Formula; Space group; System; Theory; Remark; Magnetic moment per atom [Bohr magnetons per atom]; measured
B4 Cr6 Cu2 O17; No. 8; -; PBE+U; -; 0.00; -
EuPt2S3; P41212; -; PBE+U; -; 1.17; -
Mg4 N4 V1; No. 215; under biaxial strain of -2.4% in the (001) plane; DFT-PBEsol; -; 0.11; -
MnB2; P6/mmm; -; DFT (r2SCAN); not the ground state; 0.96; saturation moment per atom 0.19 μB (per Mn atom, corrected for Mn3B4 impurity)